compound & symmetry & case & functional & remark & result & experimental value \\
\hline
gallium aluminum arsenide (GaAlAs$_2$) & P3m1, No. 156 & (11$\bar{2}$0) slab, slab thickness = 6.0 Å & HSE06 hybrid DFT & - & calculated minimum direct band gap 1.977 eV & - \\
tungsten molybdenum sulfide (W$_2$MoS$_6$) & Cm, No. 8 & - & PBE+D3(BJ) & - & a-axis length 16.40 angstrom; lattice parameter b 3.156 angstrom; lattice constant c 6.289 angstrom; calculated density 6.994 g/cc; mean nearest-neighbor separation 2.403 angstrom; cell angle beta (conventional cell) 106.8 deg & - \\
In2GaAl3P2N4 & P1 & - & DFT (PBE) & - & volume 15.2 Å³ per atom & - \\
ZrNbCN & R3m, No. 160 & N$_{\mathrm{C}}$[0], 28-atom cell, chemical potentials of the pure elements & r2SCAN meta-GGA & - & defect formation enthalpy ΔH$_f$ -1.33 eV & - \\
zinc-blende AlAs & F-43m & Zn substituting for Al, 1 in 16 & revPBE & doubtful: it includes the strain energy of another functional's geometry & substitutional energy 1.17 eV & - \\
titanium iridium silicide (TiIrSi$_2$) & P2$_1$/m, No. 11 & - & WC & - & electronic density of states near the Fermi level (within about 0.2 eV) 0.537 states/eV per atom & - \\
chromium manganese arsenide (CrMnAs$_2$) & Pmc2$_1$, No. 26 & (010) slab, slab thickness = 12.2 Å & SevenNet-l3i5 (machine-learned potential) & - & surface formation energy 1.63 J m-2 & - \\
Mg-Sc compound Mg$_3$Sc & Imm2, No. 44 & - & MACE-MPA-0 (machine-learned potential) & - & ΔE$_f$ 0.01 eV per atom & - \\
lanthanum iridium phosphide (LaIrP) & I4$_1$md, No. 109 & (110) slab, slab thickness = 8.7 Å & DFT (PBEsol) & - & electronic density of states near the Fermi level (within about 0.2 eV) 0.526 states/eV per atom & - \\
YScInN3 & P3m1 & - & DFT (PBE) & - & G$_{VRH}$ 95.21 GPa; aggregate Young's modulus Y (VRH) 240.5 GPa; second-order elastic constant C$_{11}$ 327.1 GPa; second-order elastic constant C$_{12}$ 102.5 GPa; second-order elastic constant C$_{13}$ 84.41 GPa & - \\
Hf$_5$GeN$_8$ & R$\bar{3}$m, No. 166 & - & DFT (PBE) & - & effective mass of electrons 0.25 m_e & - \\
Ta2O5 & Pmmn & (010) surface, 19.7 Å film & DFT (PBEsol) & - & calculated band gap E$_g$ 1.04 eV & bulk Ta2O5 (phase not stated): band gap = 4.0 eV \\
Al$_2$Ga$_6$PAs$_7$ & Cm, No. 8 & - & MACE-MPA-0 (machine-learned potential) & - & G$_{VRH}$ 35.64 GPa; aggregate Young's modulus Y (VRH) 91.73 GPa; highest zone-center phonon frequency of the computed cell 338.1 cm-1; energy relative to the composition-weighted average of Ga$_8$PAs$_7$ and Al$_8$PAs$_7$ in their Cm forms 0.331 meV atom⁻¹; Voigt-Reuss-Hill Poisson ratio ν$_{VRH}$ 0.287; estimated Vickers hardness (empirical correlation) 5.382 GPa & - \\
Cd$_3$SSe$_2$ & Cm, No. 8 & As$_{\mathrm{S}}$ (site 1 of 2), substitution level 1/6 & r2SCAN meta-GGA & - & a-axis length 15.77 angstrom; lattice parameter b 4.313 angstrom; lattice constant c 10.22 angstrom; mean dopant-site bond length (CN = 4) 2.629 angstrom; relative change in volume per atom 0.678 % & - \\
HfZrS$_2$Se$_2$ & C2/m, No. 12 & - & PBE+D3(BJ) & - & average interlayer distance d 5.947 angstrom & - \\
cubic disilver oxide & Pn$\bar{3}$m, No. 224 & (111) slab, slab thickness = 10.9 Å & r2SCAN meta-GGA & - & EA 4.43 eV & - \\